compound & space group & case & functional & remark & result \\
\hline
hexagonal Ru (ruthenium) & P6$_{3}$/mmc & Cl-O complex (off-center substitutional Cl at the Ru site, interstitial O), supercell with 96 lattice sites & PBEsol on rescaled r2SCAN geometries & not checked against measurements; may include binding to the vacancy beside Cl; the interaction reaches far, so further shells and periodic images may matter & binding energy of the lowest-energy configuration found (positive = attractive) 1.502 eV \\
cubic Mo (molybdenum) & Im$\bar{3}$m & interstitial-interstitial B–C complex, supercell: 108 sites, separation: 2.87 Å, shared host neighbors: 2, Mo neighbors: 6 for B, 6 for C & RPBE on rescaled r2SCAN geometries & not checked against measurements; the interaction reaches far, so further shells and periodic images may matter & binding energy E$_{b}$ (positive values indicate an attractive interaction) 0.370 eV \\
cubic Cu (copper) & Fm$\bar{3}$m & Ni-Cl complex formed by replacing two Cu atoms with one Ni and one Cl, cell with 108 lattice sites, actual separation 3.72 Å, nominal site separation 3.57 Å, 4 mutual host neighbours & PBEsol on rescaled r2SCAN geometries & the same calculation in r2SCAN missed its lab check on indium's pairs in Cu and Ag & binding energy E$_{b}$ (positive values indicate an attractive interaction) -0.016 eV \\
RuAl & Pm-3m & Cu-O pair (Cu on Ru's site and interstitial O), CsCl type structure, 108-site supercell & r2SCAN & not checked against measurements; the interaction reaches far, so further shells and periodic images may matter & binding energy of the lowest-energy configuration found (positive = attractive) 0.070 eV \\
1T-SnS$_{2}$ monolayer, free-standing, with adjacent upper-face and lower-face S vacancies at minimum separation and one Mg atom & - & - & HSE06+rVV10 on r2SCAN+rVV10 geometries & the same calculation in r2SCAN+rVV10 missed its lab check; a lower state that displaces an atom of the sheet isn't counted & adsorption energy at the most stable site, relative to the isolated atom (positive = bound) 2.38 eV; energy at the most stable site relative to an adatom on the pristine sheet -0.21 eV \\
single Ca atom on free-standing monolayer 1H-MoSe$_{2}$ with a V_MoSe3 vacancy complex (one Mo and three neighbouring Se, cut from the upper face) & - & - & HSE06+rVV10 on r2SCAN+rVV10 geometries & the same calculation in r2SCAN+rVV10 missed its lab check & adsorption energy at the most stable site, relative to the isolated atom (positive = bound) 4.33 eV; energy at the most stable site relative to an adatom on the pristine sheet -3.11 eV \\
one B atom on free-standing monolayer h-BN with a four-atom hole (one N and its three neighbours) & - & - & RPBE-D3(0) on r2SCAN+rVV10 geometries & barely checked against measurements & adsorption energy at the most favorable site (isolated-atom reference, positive if exothermic) 9.57 eV; energy relative to an adatom on the pristine sheet, at its deepest site -9.01 eV \\
Rh & Fm-3m & Cu-N pair (Cu on Rh's site and interstitial N), 108-site supercell & PBEsol on rescaled r2SCAN geometries & not checked against measurements & binding energy of the lowest-energy configuration found (positive = attractive) 0.180 eV \\
Re/1T-HfSe$_{2}$ monolayer with one upper-face Se monovacancy (one Re atom, no substrate) & - & - & RPBE on r2SCAN+rVV10 geometries & the same calculation in r2SCAN+rVV10 missed its lab check & adsorption energy at the most stable site, relative to the isolated atom (positive = bound) 4.01 eV; E$_{TS}$ − E$_{free}$ atom for penetration through the sheet -2.66 eV; energy at the most stable site relative to an adatom on the pristine sheet -0.76 eV; energy of the penetration transition state referenced to the adatom on the pristine sheet 0.60 eV \\
cubic Ir (iridium) & Fm$\bar{3}$m & interstitial-interstitial H–N complex, supercell with 108 lattice sites & RPBE on rescaled r2SCAN geometries & not checked against measurements & binding energy of the lowest-energy configuration found (positive = attractive) 0.067 eV \\
one Re atom on suspended single-layer 1H-WS$_{2}$ with a vacancy cluster of one W plus its six nearest-neighbour S atoms & - & - & r2SCAN+rVV10 & this method missed its lab check; the empty opening is metastable & adsorption energy at the most stable site, relative to the isolated atom (positive = bound) 8.54 eV; most favourable site energy per Re atom relative to bulk Re -0.58 eV; energy at the most stable site relative to an adatom on the pristine sheet -7.39 eV \\
Co & Fm-3m & C-C pair (interstitial C), 108-site supercell, 2.68 Å apart, sharing 2 host neighbours, each C beside 6 Co & r2SCAN & not checked against measurements; r2SCAN overstates cobalt's moment & binding energy E$_{b}$ (positive values indicate an attractive interaction) 0.137 eV \\